r2SCAN meta-GGA run on VW7Mo4Pd4 (space group I4mm, #107) finished: volume per atom = 15 Å3/atom